Computed values

SCAN run on Cd5SSeTe3 (R3m, rhombohedral) (remark: doubtful: it includes the strain energy of another functional's geometry) finished: E_form = -0.55 eV/atom
PBEsol run on Ti2Te (C2/m, monoclinic) finished: a-axis lattice constant = 14.09 Å, b-axis lattice constant = 3.552 Å, unit cell dimension c = 9.409 Å, theoretical density = 6.300 g/cm^3, mean NN distance = 2.735 Å, interaxial angle β in the conventional cell = 90.77 degrees
r2SCAN run on NiAgCuAl (Pmmm, orthorhombic) finished: largest Ni–ligand distance in the first coordination shell = 2.736 Å
PBEsol run on Co3Ni (P6_3/mmc, hexagonal), at 8 GPa finished: total magnetic moment per atom = 1.35 μB per atom
MACE-MPA-0 (machine-learned potential) run on GeZr3SnO10 (R3m) finished: E_form = -2.62 eV/atom
r2SCAN run on NaGaSb (C2/m, monoclinic), lattice parameters set to NaGaAs values finished: calculated bandgap = 0.25 eV
r²SCAN+SOC run on Ag6CdAl (P4/mmm) finished: V/N = 17.3 A^3/atom
PBEsol run on LaMoN3 (P2_1/m, monoclinic), (001) plane strained biaxially by +1% (remark: doubtful) finished: reciprocal of the direction-averaged inverse hole effective mass = 1.483 m0
GAM run on CdPbAs2 (Ama2, orthorhombic) finished: E_form = 0.11 eV/atom
rev-vdW-DF2 run on In7GaSe4S4 (P3m1) finished: electron band mass = 0.11 m0
HSE06 run on U2BiN2 (I4/mmm, tetragonal), under biaxial strain of +2.4% in the (001) plane, other dimensions fixed finished: calculated bandgap = 0.00 eV
optB88-vdW run on Sc4BSb2 (I4/mmm, tetragonal) finished: D(E) averaged from about 0.2 eV below to about 0.2 eV above E_F = 0.699 states/eV per atom